Calculated properties

formula & space group & theory & result \\
\hline
Y$_{3}$Ni$_{2}$Zn & P4/mmm & r2SCAN & free-carrier plasma energy without interband screening 4.44 eV; smallest principal Drude plasma energy ħω_p 3.10 eV; energy of the lowest plasmon mode 12.77 eV; plasmonic FOM (−Re ε/Im ε) at 633 nm 0.16; solar absorptance of an opaque sample 42 %; visible light transmittance of a 10 nm film 41 % \\
Zr$_{2}$Co$_{12}$Si$_{7}$ & P$\bar{6}$ & r2SCAN & electronic DOS at the Fermi energy 0.58 per eV per atom \\
Y2AgZn3 & Fmmm & r2SCAN & free-carrier plasma frequency 4.51 eV; rms electron group velocity at E$_{F}$ 4.93 ×10⁵ m/s; ρ·λ 13.2 ×10⁻¹⁶ Ω m²; smallest principal plasma frequency 4.01 eV; maximum plasma frequency 5.13 eV; resistivity–mean free path product along the best axis 9.48 ×10⁻¹⁶ Ω m² \\
V$_{2}$Co$_{3}$B$_{2}$ & Cmmm & r2SCAN & worst-axis resistivity scaling figure of merit ρ$_{0}$ × λ 18.3 ×10⁻¹⁶ Ω m²; transport spin polarization P$_{t}$ 18 % \\
Ca2Ir2In3Ge & Cm & r2SCAN & occupation n_5d per Ir atom 8.3; iridium 5d band centre (filled states only, Fermi level at zero) -2.39 eV; occupation n_5s per In atom 1.2; indium 5s band centre (filled states only, Fermi level at zero) -5.76 eV; occupation n_5p per In atom 2.3; indium 5p band centre (filled states only, Fermi level at zero) -2.93 eV \\
Au8In2Al & C2/m & r2SCAN & free-carrier plasma energy without interband screening 6.38 eV; smallest principal Drude plasma energy ħω_p 5.79 eV; plasmonic FOM (−Re ε/Im ε) at 633 nm 1.7; solar absorptance of an opaque sample 21 %; visible light transmittance of a 10 nm film 31 %; hyperbolic bandwidth 0.00 eV \\
La3Bi2Se & P-3m1 & r2SCAN+rVV10 & compression modulus 59 GPa \\
RbPaV$_{2}$O$_{7}$ & P4/mmm & HSE06 & calculated E$_{g}$ 2.1 eV \\
Ti$_{5}$Co & P6$_{3}$/mmc & r2SCAN & ratio of absorption cross-section to particle volume for a small sphere suspended in water at wavelengths of 400 to 700 nm 13 μm²/μm³; ratio of absorption cross-section to particle volume for a small sphere suspended in water at wavelengths of 700 to 1350 nm 4.1 μm²/μm³ \\
Ra3Ga2Ge4O14 & P321 & r2SCAN & V$_{zz}$(Ra) -39.4 ×10²¹ V/m²; quadrupole asymmetry parameter for radium 0.93; V$_{zz}$(Ga) -7.06 ×10²¹ V/m²; quadrupole asymmetry parameter for gallium 0.00; Ga quadrupolar coupling magnitude 29.2 MHz; highest ν$_{NQR}$(Ga) 14.6 MHz \\
C$_{6}$H$_{5}$Cl$_{3}$Se & P$\bar{1}$ & r2SCAN+rVV10 & conduction-band effective mass 1.30 m_0 \\
Ca$_{4}$Ag$_{3}$Ge & R$\bar{3}$m & r2SCAN & single-crystal elastic constant C11 80.7 GPa; single-crystal elastic constant C12 28.5 GPa; single-crystal elastic constant C13 23.3 GPa; single-crystal elastic constant C33 79.2 GPa; single-crystal elastic constant C44 21.8 GPa; single-crystal elastic constant C14 -4.8 GPa \\